DFT results

## Mg2InVO6 [R3]
PBEsol results
bulk modulus: 140 GPa

## LiC12, ultrathin sheet
PBEsol results
density of states within about 0.2 eV of the Fermi level: 0.171 states/eV per atom